{"formula": "Mo4ReP5", "sg": "P-6m2, hexagonal", "xc": "r2SCAN", "net magnetic moment μ [μB per atom]": 0.00}
{"formula": "Tm2AgGe2", "sg": "P4/mbm, tetragonal", "xc": "a learned potential, quasi-harmonic to first order, on a structure that the potential relaxed and DFT didn't", "orientationally averaged coefficient of linear thermal expansion α at room temperature from a machine-learned interatomic potential [ppm/K]": 14.2, "mean Grüneisen constant at room temperature using a machine-learned force field": 1.92, "thermal pressure coefficient at room temperature from a machine-learning potential [MPa/K]": 3.75, "MLIP-predicted coefficient of thermal expansion αa at room temperature [ppm/K]": 20.8, "b-axis CTE at room temperature (ML potential) [ppm/K]": 20.8, "thermal expansion coefficient along the c axis at room temperature from a machine-learned potential [ppm/K]": 1.1}
{"formula": "SrPtP", "sg": "P-6m2, hexagonal", "xc": "r2SCAN", "√⟨v_F²⟩ [10⁵ m/s]": 7.41, "difference between the maximum and minimum plasma frequencies (r2SCAN) [eV]": 4.56}
{"formula": "KLiBe2F6", "sg": "I-42d", "xc": "r2SCAN+rVV10", "ε(0)": 5.3}